First-principles data

## RuNiSi₂(010) surface [Pmn2₁, No. 31], 10.9 Å thick layer
DFT-r2SCAN results
mean distance to the nearest neighbour: 2.319 Å
distance between the film's outermost nuclei: 9.747 Å
shortest distance between two atoms: 2.263 Å

## cobalt ditelluride, slab cut parallel to the (010) plane, thickness ≈ 9 Å, S substituted for the outermost Te
DFT-PBEsol results
mean distance to the nearest neighbour: 2.365 Å
height between the outermost atoms: 7.248 Å
distance from a replaced site to the nearest atom of the rest of the film: 2.172 Å

## GaAlNAs [P3m1], (11-20) surface, 7.1 Å film
DFT-PBEsol results
mean distance to the nearest neighbour: 2.003 Å
distance between the film's outermost nuclei: 6.641 Å
shortest distance between two atoms: 1.811 Å

## rock-salt AgCl [Fm-3m], (001) surface, 21.8 Å film
DFT-PBEsol results
mean distance to the nearest neighbour: 2.706 Å
distance between the film's outermost nuclei: 19.24 Å
shortest distance between two atoms: 2.668 Å